Q: What does r2SCAN+rVV10 give for a (111) slab of Er3Au3Sb4 (No. 220) (remark: may be polar)?
A: The surface formation energy is 1.21 J/m².

Q: What does DFT (r2SCAN) give for a (061) slab of Ta7W5 (No. 65)?
A: The surface formation energy is 2.95 J/m².

Task: estimate the r2SCAN, for the best-conducting or the mean polarisation result for TaZn2Ga (No. 123) (remark: above a zero of ε1 at 1.22 eV that is too damped to count).
Answer: lowest plasmon energy ħω_p (highest-conductivity or averaged polarization) 16.41 eV

Task: estimate the DFT (r2SCAN) result for Gd5Y3O12 (No. 24).
Answer: ρ_calc 6.69 g/cm3, signed distance to the hull of all other phases (positive above) 0 meV atom⁻¹ and cohesive energy 7.11 eV per atom

Measurements on BaGeS3 (orthorhombic) find a density of 3.8 g/cm³.
Q: What does DFT (r2SCAN) give for BaGeS3 (No. 14)?
A: The ρ_calc is 3.71 g/cm3, the signed distance to the hull of all other phases (positive above) is -5 meV atom⁻¹ and the cohesive energy is 4.29 eV per atom.

Q: What does DFT (r2SCAN) give for GaGeO3 (No. 162)?
A: The shear elastic modulus is 63 GPa and the Young's modulus is 165 GPa.

Task: estimate the r2SCAN+U+rVV10 result for the (10-10) surface of MoBr3 (P63/mcm).
Answer: surface formation energy 0.12 J/m²

Q: What does hybrid DFT (HSE06) give for Ca2In2SeS4 (P-3m1)?
A: The calculated energy gap is 1.09 eV.

Task: estimate the hybrid DFT (HSE06) result for RbHSeO4 (P212121).
Answer: calculated energy gap 6.05 eV

Task: estimate the r2SCANh result for La4Ti5Te3O24 (No. 1).
Answer: net magnetic moment μ 0.00 μB/atom

Q: What does DFT (r2SCAN) give for AgZn7 (No. 225)?
A: The ρ_calc is 8.07 g/cm3, the signed distance to the hull of all other phases (positive above) is 51 meV atom⁻¹, the cohesive energy is 1.62 eV per atom and the density of states at the Fermi energy is 0.31 per eV per atom.

Task: estimate the DFT (r2SCAN) result for BeAl2Te4 (No. 82).
Answer: net magnetic moment μ 0.00 μB/atom

Q: What does DFT (r2SCAN) give for Li5Ca3Ag2 (No. 127)?
A: The mean atomic volume is 24.9 Å3/atom.

Q: What does DFT (r2SCAN) give for SrPd5Ge2 (Immm)?
A: The phonon-limited resistivity at 300 K along the most conductive direction (r2SCAN, with any spin-orbit correction) is 12.52 uOhm cm.

Q: What does hybrid DFT (HSE06) give for Sr2CdP2 (No. 36)?
A: The calculated min. direct gap is 1.62 eV, the calculated band gap with SOC is 1.61 eV, the ρ_calc is 4.29 g/cm3 and the signed distance to the hull of all other phases (positive above) is -67 meV atom⁻¹.

Task: estimate the optB86b-vdW result for chalcopyrite BeGeP2.
Answer: enthalpy of formation -0.31 eV per atom

Task: estimate the r2SCAN+rVV10 result for a (21-30) slab of Rb2Te2 (No. 189) (remark: may be polar).
Answer: surface formation energy 0.28 J/m²

Task: estimate the hybrid DFT (HSE06) result for NaTa3O8 (No. 14).
Answer: calculated energy gap 5.20 eV

Q: What does hybrid DFT (HSE06) give for MgAlO(BO3) (No. 37)?
A: The κ_L along the highest-κ_L direction (BTE, HSE06, 300 K) is 1.76 W m⁻¹ K⁻¹.

Task: estimate the r2SCAN+U result for Sr2FeTaO6 (P21/c).
Answer: enthalpy of formation -3.02 eV per atom

Task: estimate the DFT (r2SCAN) result for Cu2Ga3 (No. 164).
Answer: signed spin polarisation of the current (majority +, minority −) 0.00 %, minimum plasma frequency over all directions 7.44 eV, largest principal plasma frequency 8.00 eV, resistivity–mean free path product 8.6 10⁻¹⁶ Ω m², ρ_0λ along the optimal transport axis 8.4 10⁻¹⁶ Ω m² and (ρλ)_max (worst axis) 9.2 10⁻¹⁶ Ω m²

Q: What does DFT (r2SCAN) give for a (011) slab of NbW3Mo2 (No. 74)?
A: The surface formation energy is 3.31 J/m².

Q: What does DFT (r2SCAN) give for K4MnBr6 (No. 167)?
A: The enthalpy of formation is -1.80 eV per atom.

Task: estimate the DFT (r2SCAN) result for a (211) slab of Ta3SiN4 (No. 221) (remark: perhaps lowered by a distortion).
Answer: surface formation energy 0.14 J/m²